Computed values

Formula & Space group & Method & Remark & Result \\
\hline
As2 C2 Nb1 V5 & Amm2 & vdW-DF2 & doubtful & density of electronic states g(E) within roughly 0.2 eV on either side of the Fermi level 0.740 states/eV per atom \\
Ga1 La2 Te1 & Cmcm & HSE06 & - & density of electronic states g(E) within roughly 0.2 eV on either side of the Fermi level 0.511 states/eV per atom; VRH shear modulus G 32.53 GPa; E_VRH 81.87 GPa; Poisson's ratio from the Hill-averaged bulk and shear moduli 0.258; longitudinal wave speed cL in a polycrystal 3.983 km/s; isotropic aggregate VS 2.273 km/s \\